At the PBEsol on r2SCAN geometries level, interstitial W (W_i) diffusion in hexagonal tantalum nitride (space group #187) (remark: not checked against measurements) shows a migration energy in the (001) plane of 2.01 eV, an upper bound on the barrier to 3D long-range migration, E_m of 2.78 eV and a dissolution energy of W at the rate-limiting saddle point (reference: bulk tungsten) of 16.21 eV.